Calculated properties

formula; symmetry; system; method; result
Rb2AuCl; #166; -; r2SCAN; "unit-cell parameter a 4.757 angstrom; lattice parameter c 23.90 angstrom"
MgYTl; -; (10-10) film, about 13 Å thick; PBEsol; "unit-cell parameter a 4.600 angstrom; b-axis length 7.459 angstrom; ⟨d_NN⟩ 2.979 angstrom; thickness d from the bottommost to the topmost atom 11.62 angstrom"